DFT results

Ru (space group P63/mmc), S migration by the interstitial mechanism
functional: r²SCAN
remark: not checked against measurements; the small cell strains the interstitial, raising its energy; the small cell strains the saddle, raising its energy
Em in the (001) plane (w/o ZPE): 0.90 eV
ZPE-corrected diffusion barrier in the (001) plane: 0.88 eV

Ta4N3 (space group I4/mmm), C migration by the interstitial mechanism, on the way C takes a site of N and pushes that atom out
functional: r²SCAN
remark: not checked against measurements; a lower path may have been missed
Em in the (001) plane (w/o ZPE): 4.25 eV
ZPE-corrected diffusion barrier in the (001) plane: 4.23 eV